With LAK, we obtain for cubic Y2FeAlO6 (space group Fm-3m, cubic) (at 10 GPa) a net magnetization of 0.10 Bohr magnetons per atom.